First-principles data

r2SCAN+rVV10 predicts that one Kr atom in normal-density SiO2 continuous random network generated by bond switching (at one cell's bottleneck, in a ring of 7 Si and 7 O atoms, centred 2.3 Å from the nearest atom of the undisturbed glass, closest contact Kr to O 2.68 Å, at the transition state) (remark: the glass is a bond-switching model) has a highest harmonic frequency of the guest (host atoms fixed) of 180 cm^-1 and a 2nd highest harmonic vibrational wavenumber of the guest in the rigid glass of 150 cm^-1.
r2SCAN+rVV10 gives one NH3 molecule in amorphous BN with sp² bonding (at one cell's lowest site, centred 1.93 Å from the nearest atom of the undisturbed glass, closest contact N to B 1.58 Å, at rest) (remark: the glass is a bond-switching model; bonds of the glass change; for the intact gas, which may also react with the glass) a 7th highest harmonic frequency from the guest-only partial Hessian of 970 cm^-1, a 8th highest harmonic frequency from the guest-only partial Hessian of 930 cm^-1, a 9th highest harmonic frequency from the guest-only partial Hessian of 610 cm^-1, a 10th highest harmonic frequency from the guest-only partial Hessian of 470 cm^-1, a 11th highest harmonic frequency from the guest-only partial Hessian of 370 cm^-1 and a 12th highest harmonic frequency from the guest-only partial Hessian of 270 cm^-1.
r2SCAN+rVV10 gives one He atom in porous organosilicate glass (SiCOH) with two methyl groups to three Si (modelled as Si27C18O45H54) (at one cell's lowest site, centred 2.78 Å from the nearest atom of the undisturbed glass, closest contact He to H 2.80 Å, at rest) (remark: the glass is a bond-switching model) a highest harmonic frequency of the guest (host atoms fixed) of 60 cm^-1.
r2SCAN+rVV10 gives one N2 molecule in carbon-doped oxide (SiCOH) with one CH3 for every three Si (amorphous Si30C10O55H30 model) (at one cell's bottleneck, centred 2.17 Å from the nearest atom of the undisturbed glass, closest contact N to H 2.44 Å, at the transition state) (remark: the glass is a bond-switching model; what the saddle joins is unconfirmed; the barrier is only a lower bound for its path) a highest harmonic frequency of the guest (host atoms fixed) of 2490 cm^-1, a 2nd highest harmonic vibrational wavenumber of the guest in the rigid glass of 230 cm^-1, a rigid-host harmonic frequency ω of guest mode 3 (in descending order of frequency) of 200 cm^-1, a 4th highest harmonic frequency from the guest-only partial Hessian of 160 cm^-1 and a 5th highest harmonic frequency from the guest-only partial Hessian of 150 cm^-1.